{"compound": "BaSrZnS3", "space_group": "Pnma", "system": "temperature: 300 K", "method": "r2SCAN+rVV10", "cubic forces at classical thermal displacements percent of harmonic": 19, "four phonon percent of heat carrying phonons scattering": 5, "tunnelling percent of conductivity": 7}
{"compound": "NiInF6", "space_group": "P-1", "system": "temperature: 300 K", "method": "r2SCAN+U", "cubic forces at classical thermal displacements percent of harmonic": 20, "four phonon percent of heat carrying phonons scattering": 10, "tunnelling percent of conductivity": 6}
{"compound": "Cu6GeNbS8", "space_group": "P63mc", "system": "temperature: 300 K", "method": "DFT-r2SCAN", "cubic forces at classical thermal displacements percent of harmonic": 21, "four phonon percent of heat carrying phonons scattering": 12, "tunnelling percent of conductivity": 3}
{"compound": "Sr3Ga2Sb4", "space_group": "C2/c", "system": "at 600 K", "method": "r2SCAN+rVV10", "cubic forces at classical thermal displacements percent of harmonic": 30, "four phonon percent of heat carrying phonons scattering": 17, "tunnelling percent of conductivity": 29}
{"compound": "Sr2LaTaN4", "space_group": "Pmn21", "system": "at 300 K", "method": "DFT-r2SCAN", "cubic forces at classical thermal displacements percent of harmonic": 15, "four phonon percent of heat carrying phonons scattering": 4, "tunnelling percent of conductivity": 3}
{"compound": "Ba2CaWO6", "space_group": "I4/m", "system": "temperature: 300 K", "method": "DFT-r2SCAN", "cubic forces at classical thermal displacements percent of harmonic": 15, "four phonon percent of heat carrying phonons scattering": 27, "tunnelling percent of conductivity": 23}
{"compound": "BiCuO3", "space_group": "P21/c", "system": "temperature: 300 K", "method": "DFT-r2SCAN", "cubic forces at classical thermal displacements percent of harmonic": 15, "four phonon percent of heat carrying phonons scattering": 8, "tunnelling percent of conductivity": 7}
{"compound": "CuGe2P3", "space_group": "Cc", "system": "temperature: 600 K", "method": "DFT-r2SCAN", "cubic forces at classical thermal displacements percent of harmonic": 22, "four phonon percent of heat carrying phonons scattering": 17}
{"compound": "Cs2PdCl4", "space_group": "P4/mmm", "system": "temperature: 300 K", "method": "r2SCAN+rVV10", "cubic forces at classical thermal displacements percent of harmonic": 25, "four phonon percent of heat carrying phonons scattering": 14, "tunnelling percent of conductivity": 11}
{"compound": "ZnScInS4", "space_group": "Imma", "system": "temperature: 600 K", "method": "DFT-r2SCAN", "cubic forces at classical thermal displacements percent of harmonic": 28, "four phonon percent of heat carrying phonons scattering": 14, "tunnelling percent of conductivity": 14}
{"compound": "Ba4FeTi2O10", "space_group": "Cmce", "system": "at 300 K", "method": "r2SCAN+U", "cubic forces at classical thermal displacements percent of harmonic": 15, "four phonon percent of heat carrying phonons scattering": 14, "tunnelling percent of conductivity": 24}
{"compound": "CaV2O5", "space_group": "Pmmn", "system": "temperature: 300 K", "method": "r2SCAN+U", "cubic forces at classical thermal displacements percent of harmonic": 15, "four phonon percent of heat carrying phonons scattering": 7, "tunnelling percent of conductivity": 5}
{"compound": "AlTaO4", "space_group": "C2/m", "system": "temperature: 600 K", "method": "DFT-r2SCAN", "cubic forces at classical thermal displacements percent of harmonic": 17, "four phonon percent of heat carrying phonons scattering": 7, "tunnelling percent of conductivity": 7}
{"compound": "RbGd2CuSe4", "space_group": "Cmcm", "system": "temperature: 300 K", "method": "r2SCAN+rVV10", "cubic forces at classical thermal displacements percent of harmonic": 21, "four phonon percent of heat carrying phonons scattering": 13, "tunnelling percent of conductivity": 7}
{"compound": "CoSnTeO6", "space_group": "P-31c", "system": "temperature: 600 K", "method": "r2SCAN+U", "cubic forces at classical thermal displacements percent of harmonic": 17, "four phonon percent of heat carrying phonons scattering": 10, "tunnelling percent of conductivity": 10}
{"compound": "CoSnF6", "space_group": "R-3", "system": "at 600 K", "method": "r2SCAN+U", "cubic forces at classical thermal displacements percent of harmonic": 27, "four phonon percent of heat carrying phonons scattering": 25, "tunnelling percent of conductivity": 19}
{"compound": "PdS2", "space_group": "C2/m", "system": "temperature: 600 K", "method": "r2SCAN+rVV10", "cubic forces at classical thermal displacements percent of harmonic": 26, "four phonon percent of heat carrying phonons scattering": 20, "tunnelling percent of conductivity": 2}
{"compound": "Mg2ZnF6", "space_group": "P-3m1", "system": "temperature: 300 K", "method": "DFT-r2SCAN", "cubic forces at classical thermal displacements percent of harmonic": 20, "four phonon percent of heat carrying phonons scattering": 7, "tunnelling percent of conductivity": 18}
{"compound": "KHoW2O8", "space_group": "C2/c", "system": "at 300 K", "method": "DFT-r2SCAN", "cubic forces at classical thermal displacements percent of harmonic": 14, "four phonon percent of heat carrying phonons scattering": 9, "tunnelling percent of conductivity": 13}
{"compound": "Sr6YRh(BO3)6", "space_group": "R-3", "system": "at 300 K", "method": "DFT-r2SCAN", "cubic forces at classical thermal displacements percent of harmonic": 13, "four phonon percent of heat carrying phonons scattering": 10, "tunnelling percent of conductivity": 18}
{"compound": "Ag2HfF6", "space_group": "P-62m", "system": "at 300 K", "method": "DFT-r2SCAN", "cubic forces at classical thermal displacements percent of harmonic": 17, "four phonon percent of heat carrying phonons scattering": 23, "tunnelling percent of conductivity": 25}
{"compound": "Hg2SnSiAs4", "space_group": "I-4", "system": "temperature: 600 K", "method": "r2SCAN+rVV10", "cubic forces at classical thermal displacements percent of harmonic": 27, "four phonon percent of heat carrying phonons scattering": 45, "tunnelling percent of conductivity": 29}
{"compound": "enargite-type Cu3PS4", "system": "temperature: 300 K", "method": "DFT-r2SCAN", "cubic forces at classical thermal displacements percent of harmonic": 22, "four phonon percent of heat carrying phonons scattering": 14, "tunnelling percent of conductivity": 3}
{"compound": "Mg2Si", "space_group": "Pnma", "system": "at 300 K", "method": "DFT-r2SCAN", "cubic forces at classical thermal displacements percent of harmonic": 21, "four phonon percent of heat carrying phonons scattering": 14, "tunnelling percent of conductivity": 14}